{"formula": "amorphous InGaZnO₄", "case": "In atom (bonded to 6 O; 3.05 Å from the defect) at interstitial H (charge +1; as a hydroxyl; nearest metals Zn at 2.4 Å, Ga at 2.5 Å, In at 2.8 Å, In at 2.9 Å and Zn at 2.9 Å)", "xc": "r²SCAN", "remark": "such values missed their lab check, which had only other elements; a learned potential made the glass; includes a lasting rearrangement of the glass; the sign means little, as η is near 1", "C_Q (e²qQ/h) of ¹¹⁵In [MHz]": -135, "asymmetry η_Q of the quadrupole coupling tensor": 0.90}